Simulation summary

* SrMgCu2 (space group P6_3/mmc): r2SCAN meta-GGA shear modulus 17.5 GPa, Young's modulus 46.2 GPa, Poisson ratio 0.32, density 4.32 g/cm³, hydrostatic bulk modulus 40.6 GPa, universal anisotropy index 0.55
* Hf5Si3 (space group P6_3/mcm): r2SCAN meta-GGA shear modulus 95.1 GPa, Young's modulus 235 GPa, Poisson ratio 0.23, density 11.1 g/cm³, hydrostatic bulk modulus 147 GPa, universal anisotropy index 0.09 [observed: density = 10.83 g/cm³ (Mn5Si3 type)]
* AgZn7Al12 (space group R-3): r2SCAN meta-GGA shear modulus 6.3 GPa, Young's modulus 18.3 GPa, Poisson ratio 0.46, density 4.57 g/cm³, hydrostatic bulk modulus 79.1 GPa, universal anisotropy index 6.8
* Y5Ga4 (space group C2/m): r2SCAN meta-GGA shear modulus 41.0 GPa, Young's modulus 101 GPa, Poisson ratio 0.24, density 5.38 g/cm³, hydrostatic bulk modulus 62.3 GPa, universal anisotropy index 1.1
* GaRhO3 (space group Cmc2_1): r2SCAN+rVV10 shear modulus 66.5 GPa, Young's modulus 167 GPa, Poisson ratio 0.26, density 6.86 g/cm³, hydrostatic bulk modulus 90.6 GPa, universal anisotropy index 1.3
* RhSi2O(PO4)3 (space group P321): r2SCAN meta-GGA shear modulus 42.2 GPa, Young's modulus 97.4 GPa, Poisson ratio 0.15, density 3.05 g/cm³, hydrostatic bulk modulus 46.3 GPa, universal anisotropy index 0.08
* Ba3SrAu (space group Cm): r2SCAN meta-GGA shear modulus 6.7 GPa, Young's modulus 17.0 GPa, Poisson ratio 0.27, density 4.53 g/cm³, hydrostatic bulk modulus 12.0 GPa, universal anisotropy index 0.42
* SrAg2GeSi (space group I4mm): r2SCAN meta-GGA shear modulus 41.5 GPa, Young's modulus 105 GPa, Poisson ratio 0.26, density 6.44 g/cm³, hydrostatic bulk modulus 73.0 GPa, universal anisotropy index 0.20
* Nb4Mo (space group I4/m): r2SCAN meta-GGA shear modulus 34.8 GPa, Young's modulus 98.3 GPa, Poisson ratio 0.41, density 8.89 g/cm³, hydrostatic bulk modulus 190 GPa, universal anisotropy index 1.8
* Ba3Pd2Ge4 (space group C2/m): r2SCAN meta-GGA shear modulus 26.3 GPa, Young's modulus 67.8 GPa, Poisson ratio 0.29, density 6.21 g/cm³, hydrostatic bulk modulus 52.4 GPa, universal anisotropy index 0.32
* Cs3AsO4 (space group Pnma): r2SCAN meta-GGA shear modulus 12.6 GPa, Young's modulus 33.3 GPa, Poisson ratio 0.32, density 4.74 g/cm³, hydrostatic bulk modulus 30.5 GPa, universal anisotropy index 0.17
* GeSi15 (space group P1): r2SCAN meta-GGA shear modulus 68.0 GPa, Young's modulus 165 GPa, Poisson ratio 0.21, density 2.52 g/cm³, hydrostatic bulk modulus 95.4 GPa, universal anisotropy index 0.23
* La2Pd3ZnAl4 (space group P-4m2): r2SCAN meta-GGA shear modulus 20.2 GPa, Young's modulus 56.8 GPa, Poisson ratio 0.40, density 6.45 g/cm³, hydrostatic bulk modulus 96.7 GPa, universal anisotropy index 1.9
* BaZr(AsO4)2 (space group P-3): r2SCAN meta-GGA shear modulus 27.4 GPa, Young's modulus 64.6 GPa, Poisson ratio 0.18, density 4.47 g/cm³, hydrostatic bulk modulus 31.9 GPa, universal anisotropy index 1.1
* Mg2InNbN4 (space group Pmn2_1): r2SCAN meta-GGA shear modulus 58.7 GPa, Young's modulus 154 GPa, Poisson ratio 0.31, density 4.73 g/cm³, hydrostatic bulk modulus 134 GPa, universal anisotropy index 0.07
* MnPdGa2 (space group P4/mmm): r2SCAN meta-GGA shear modulus 47.5 GPa, Young's modulus 126 GPa, Poisson ratio 0.32, density 8.71 g/cm³, hydrostatic bulk modulus 117 GPa, universal anisotropy index 0.99
* Cs2AgYBr6 (space group Fm-3m): r2SCAN+rVV10 shear modulus 11.0 GPa, Young's modulus 29.0 GPa, Poisson ratio 0.33, density 4.51 g/cm³, hydrostatic bulk modulus 27.7 GPa, universal anisotropy index 0.23
* Sr2AgSn2 (space group C2/m): r2SCAN meta-GGA shear modulus 26.9 GPa, Young's modulus 66.2 GPa, Poisson ratio 0.23, density 5.69 g/cm³, hydrostatic bulk modulus 40.2 GPa, universal anisotropy index 0.12
* FeGeP6 (space group C2/m): r2SCAN meta-GGA shear modulus 90.5 GPa, Young's modulus 216 GPa, Poisson ratio 0.19, density 4.07 g/cm³, hydrostatic bulk modulus 117 GPa, universal anisotropy index 0.16
* CsTb2Ag3Se5 (space group Cmcm): r2SCAN+rVV10 shear modulus 23.4 GPa, Young's modulus 60.5 GPa, Poisson ratio 0.29, density 6.78 g/cm³, hydrostatic bulk modulus 48.9 GPa, universal anisotropy index 0.31
* NiCr2GeO6 (space group R3): r2SCAN+U shear modulus 118 GPa, Young's modulus 302 GPa, Poisson ratio 0.28, density 5.68 g/cm³, hydrostatic bulk modulus 226 GPa, universal anisotropy index 0.04
* RbIn(SeO3)2 (space group Pnma): r2SCAN meta-GGA shear modulus 20.6 GPa, Young's modulus 51.8 GPa, Poisson ratio 0.26, density 4.40 g/cm³, hydrostatic bulk modulus 29.6 GPa, universal anisotropy index 1.8
* YRhAl4 (space group Cmcm): r2SCAN meta-GGA shear modulus 57.5 GPa, Young's modulus 145 GPa, Poisson ratio 0.26, density 4.60 g/cm³, hydrostatic bulk modulus 99.4 GPa, universal anisotropy index 0.28
* Sc4AgAu2Zn (space group R-3m): r2SCAN meta-GGA shear modulus 42.0 GPa, Young's modulus 111 GPa, Poisson ratio 0.32, density 8.06 g/cm³, hydrostatic bulk modulus 102 GPa, universal anisotropy index 0.82